{"compound": "Al2CO", "space_group": "P-4m2", "method": "r²SCAN", "lattice parameter along the a axis [angstrom]": 3.272, "lattice constant c [angstrom]": 4.133, "density [g/cc]": 3.075, "mean nearest-neighbour (NN) spacing [angstrom]": 1.924, "shortest C–X distance (X in the first shell) [angstrom]": 1.912, "maximum distance from C to its first-shell neighbors [angstrom]": 1.912, "expt.": "Al2CO (wurtzite, P63mc): density = 3.09 g/cm³ (X-ray density)"}
{"compound": "ordered Mg0.25Cd0.25Zn0.5Te0.25S0.75", "space_group": "Cm", "method": "GGA-PBEsol", "polycrystalline P-wave velocity [km/s]": 4.505, "speed of sound (shear waves, polycrystal) [km/s]": 2.238, "Debye temperature (elastic) [K]": 261.3}